DFT results

crystal	space group	case	method	remark	half-trace of the in-plane stress tensor (compression negative) [GPa]
In4GaAsSb4	Imm2	+1.6% biaxial strain in the (001) plane, other dimensions held	r2SCAN	-	1.562
CoPd2Zn	P4mm	+1.5% biaxial strain in the (001) plane, other dimensions held	r2SCAN	-	4.929
HfZrIr2Co2In2	P-4m2	-2.4% biaxial strain in the (001) plane, other dimensions held	PBEsol	-	-10.81
Mg4SiGeO8	F-43m	+1.5% biaxial strain in the (001) plane, other dimensions held	PBEsol	-	5.748
CuC2N3	Pnma	+2% biaxial strain in the (001) plane	SevenNet-0 (machine-learned potential)	doubtful: it relaxed to a cell whose proportions differ from the given one's by over 8%	0.779
Hf5N4	I4/m	-3.6% biaxial strain in the (110) plane	r2SCAN	-	-19.26
InBi	P4/nmm	+4.5% biaxial strain in the (100) plane	r2SCAN	-	1.660
Hf2Sn3S2Se8	P3m1	+4.5% biaxial strain in the (0001) plane, other dimensions held	r2SCAN+D3(BJ)	-	5.596
Ir2Cu3Al3	P3m1	+1.5% biaxial strain in the (0001) plane, other dimensions held	PBEsol	doubtful	5.788
Ni4Cu3Zn	I4/mmm	-2.4% biaxial strain in the (100) plane, other dimensions held	r2SCAN	-	-12.47
MnN	I4/mmm	+1% biaxial strain in the (001) plane	PBEsol	-	4.899
PrNi5	P6/mmm	+0.8% biaxial strain in the (0001) plane	PBEsol	-	0.002
quaternary Heusler CrFeCoGe	F-43m	+0.8% biaxial strain in the (001) plane	r2SCAN+rVV10	-	1.017
L12 Au3Cu	-	-2% biaxial strain in the (111) plane	PBEsol	-	-4.996
AgCu4CoSn2	Pmm2	-2% biaxial strain in the (010) plane	optPBE-vdW	-	-2.756
NiCuAl2	P4/mmm	-1% biaxial strain in the (001) plane	PBEsol	doubtful	-1.649
In2AlN2As	P3m1	+1% biaxial strain in the (0001) plane	PBEsol	-	1.760
Ba2SrAl2SnO9	P-3m1	+2.25% biaxial strain in the (0001) plane	r2SCAN	-	6.813
CoAg	R-3m	+0.8% biaxial strain in the (0001) plane	r2SCAN	-	2.626
GaAlBi2	Pmm2	+3% biaxial strain in the (001) plane	r2SCAN	-	1.843
FePt2Zn	P4/mmm	+2.4% biaxial strain in the (001) plane	PBEsol	-	5.569
SrMg6Al2	P4/mmm	+1.5% biaxial strain in the (001) plane	rSCAN	-	0.442
Sr2Zn3Ga4Si	P-4m2	-0.8% biaxial strain in the (001) plane	PBEsol	-	-0.772
DyRuNi	Imma	-3.6% biaxial strain in the (100) plane, other dimensions held	PBEsol	-	-12.93